PET-MAD (a learned potential, unrelaxed) run on substitutional Se on Ge site 3, coordinated by 4 Ti, 2 Ge and 1 Si, in atomic layer 1 of the Si0.5Ge0.5/amorphous Ti0.50(Si,Ge)0.50 interface (sample 4) finished: segregation energy from the bulk = -1.31 eV
LDA (CP2K, on a learned potential's structure) run on (10-11) grain boundary in Ru with C at interstitial site 1, in a 2-fold supercell finished: specific resistance = 0.5416 fΩ m²